Computed values

WTa35N18(1-11) surface [P1]
functional: DFT (r2SCAN)
surface energy: 2.67 J/m²

PdBa2GeO6 [Fm-3m]
functional: r2SCAN+rVV10
energy of formation: -1.99 eV per atom

Cu2CaO3(001) surface [Pmmn]
functional: r2SCAN+U+rVV10
ionization potential: 2.30 eV

Co4Sb9As3(10-11) surface [R-3]
functional: DFT (r2SCAN)
remark: on (10−11), next to As and Co
barrier to splitting gaseous H2 in r2SCAN: 0.44 eV
barrier to splitting adsorbed H2 in r2SCAN: 0.90 eV
transition-state energy for splitting H2 in r2SCAN: 0.44 eV
energy of H2's fragments side by side in r2SCAN: -0.18 eV

Ta2SbO6F3 [P-3c1]
functional: hybrid DFT (HSE06)
theoretical least direct gap: 5.81 eV

Os3Te2Se6 [R-3]
functional: hybrid DFT (HSE06)
theoretical band gap: 0.00 eV

ZrNaNTe [P4/nmm]
functional: HSEsol
volume: 22.9 Å³ per atom

Pd13Ir3Sb16 [P2/m]
functional: DFT (r2SCAN)
bulk modulus: 123 GPa

K2NiF4-type Ca2GeO4 [I4/mmm]
functional: hybrid DFT (HSE06)
theoretical least direct gap: 5.70 eV
theoretical band gap with spin-orbit coupling: 5.18 eV

Pu6CuRb5Cl36 [P3]
functional: r2SCAN+U
energy of formation: -1.74 eV per atom

WTiNaRb4O3F9(101) surface [Pm]
functional: DFT (r2SCAN)
surface energy: 0.25 J/m²

V4Ag11O16 [P1]
functional: r2SCAN+U
energy of formation: -1.22 eV per atom